Simulation summary

Task: estimate the LAK result for the (11-20) AlBAs2 surface in R3m, #160 (16.4 Å film).
Answer: ionization potential (IP) 4.83 eV

Q: What does GGA-PBE give for the (001) surface of MnFeAl2Sn2 in P-4m2 (12.0 Å film)?
A: The magnetization M is 0.32 μB per atom.

Q: What does GGA-PBE give for a Ta-for-Hf substitution (site 1 of 2) in hafnium tungsten carbide Hf4WC5 in R-3m, #166 (1 in 12) (remark: doubtful: it includes the strain energy of another functional's geometry)?
A: The substitutional energy is 0.68 eV.

Q: What does GGA-PBEsol give for the cobalt indium antimonide Co2InSb in P2_1, #4?
A: The theoretical band-gap energy is 0.00 eV.